Calculated properties

When rock-salt CdSe (biaxially strained by +2% in the (001) plane, cell otherwise fixed) is calculated with optB86b-vdW, the lowest zone-center optical phonon frequency (negative if imaginary) is 67.49 cm-1.
When K₂BiIO₆ [Fm-3m] is calculated with GW (G₀W₀@HSE06), the theoretical bandgap energy is 3.11 eV.
When TiAu₂ [P4/nmm] is calculated with PBEsol (remark: without LO-TO splitting), the highest Γ-point phonon frequency is 279 cm-1.
When Mn₂NiPt₉ [P-3m1] is calculated with WC, the magnetization M is 0.78 μB per atom.
When α-ZrSi is calculated with PET-OMAD-S (machine-learned potential), the formation energy per atom is -1.03 eV/atom. Measurements on it find a formation enthalpy of -35.3 kcal/mol (B27, 298 K).
When Ca2Al2Se5 [P-3m1] is calculated with LDA (remark: without LO-TO splitting), the highest Γ-point phonon frequency is 467 cm-1.
When BaHfAs₂O₈ [C2/m] is calculated with SevenNet-l3i5+D3(BJ) (machine-learned potential), the mean atomic volume is 16.1 Å3/atom.
We ran r2SCAN on InSnSb [P3m1] and found that its a is 4.289 angstrom, its lattice constant c is 5.511 angstrom, its crystallographic density Dx is 6.720 g/cc, its mean distance to the closest neighbouring atom is 3.020 angstrom and its average distance between Sn and its 6 nearest neighbours is 3.078 angstrom.